Calculated properties

1. Ga2MgRh3 in P-3m1: r²SCAN formation energy -0.78 eV atom⁻¹
2. MgS2 in Pa-3: HSE06 formation energy -1.05 eV atom⁻¹
3. O3PtSr in Pbca: r²SCAN formation energy -1.71 eV atom⁻¹
4. ThCr2Si2-type BaRu2As2 in I4/mmm: r²SCAN formation energy -0.81 eV atom⁻¹
5. BiHf6Mg29N4 in P2/m: r²SCAN formation energy -0.39 eV atom⁻¹
6. SrCO3·H2O in Cmcm: r2SCAN+rVV10 formation energy -1.89 eV atom⁻¹
7. AgHgCd35Te24Se12 in P-4m2, no spin: r2SCAN+rVV10 formation energy -0.53 eV atom⁻¹
8. Ca8CoMn15P16 in P1: r²SCAN formation energy -0.96 eV atom⁻¹
9. B2W in R-3m: PBEsol formation energy -0.39 eV atom⁻¹
10. Bi2GaO9VZr in P1: r2SCAN+rVV10 formation energy -2.29 eV atom⁻¹
11. Ba10Cu3La2N6O6 in Immm: PBEsol formation energy -1.52 eV atom⁻¹
12. FeGeW in F-43m: r²SCAN formation energy 0.04 eV atom⁻¹